Simulation summary

We ran r²SCAN on Zr5CuSb3 (P63/mcm) and found that its density is 7.86 g/cm³, its energy above competing phases is -61 meV/atom, its cohesive energy is 5.22 eV/atom and its states at Fermi level is 0.48 per eV per atom. When Fe3TiO6 (P1) is calculated with PET-OMat, quasi-harmonic to first order, on a structure that the potential relaxed and DFT didn't, the mean linear thermal expansion at 300 K by a learned potential is 12.7 10⁻⁶/K, the mean linear thermal expansion from 300 to 1000 K by a learned potential is 15.1 10⁻⁶/K, the mean Grüneisen parameter at 300 K by a learned potential is 1.96, the thermal pressure coefficient at 300 K by a learned potential is 6.02 MPa/K, the thermal expansion along a at 300 K by a learned potential is 11.5 10⁻⁶/K and the thermal expansion along b at 300 K by a learned potential is 11.5 10⁻⁶/K.